Computed values

Task: estimate the r²SCAN+rVV10 result for a shorted capacitor of polar (Pca21) Hf0.5Zr0.5O2 (001) between O-ended IrO2(100) electrodes (8 cation planes thick, ordered alloy, rutile IrO2 strained to fit the film, abrupt single-domain model, polarization counted from cubic fluorite, with 1/2 O removed and 1/2 F added for each outermost cation at its top interface, polarized away from the top interface, at the interface that the polarization points toward) (remark: not checked against measurements; the film reconstructed here).
Answer: areal density of Zr(film)–Ir(electrode) contacts 7.6 per nm², smallest interatomic separation between film-side Zr and electrode-side Ir 2.93 Å and average Zr–Ir contact length (Zr in the film, Ir in the electrode) 3.23 Å